First-principles data

GaHfNbO₆ in P2₁/c by HSE06 -> average volume per atom 10.9 Å3/atom